Simulation summary

Re in the Σ5 (001) twist grain boundary of FCC Rh, one solute atom per 0.72 nm² by RPBE (remark: the same calculation in r2SCAN missed its lab check) → E_seg,min (from a bulk Rh substitutional site, negative if bound) -0.13 eV
Zn at the Rh/TaN coincidence phase boundary, (111) plane of Rh against the Ta-terminated (0001) plane of WC-type TaN, substituting for Rh 3.3 Å from the interface plane, one solute atom per 1.00 nm², matched at 16:13 surface cells, rotated by 13.9°, TaN strained by 1.5% and 1.5% by DFT (r2SCAN) (remark: not checked against measurements; an idealized interface, with no sites tried inside the TaN) → dopant or impurity segregation energy, bulk Rh substitutional site as zero (negative if trapped) -0.11 eV
silicon segregated at the Rh(111)∥TiN(001) coincidence interface, substituting on the most compressed Rh site, one solute atom per 1.00 nm², matched at 16:11 surface cells, rotated by 4.3°, TiN strained by 2.4% and -0.8% by DFT (r2SCAN) (remark: not checked against measurements; an idealized interface, with no sites tried inside the TiN) → dopant or impurity segregation energy, bulk Rh substitutional site as zero (negative if trapped) -0.10 eV